Calculated properties

[PET-OMat-S (machine-learned potential)] orthorhombic LaAl in Cmcm, orthorhombic: E_f = -0.36 eV atom⁻¹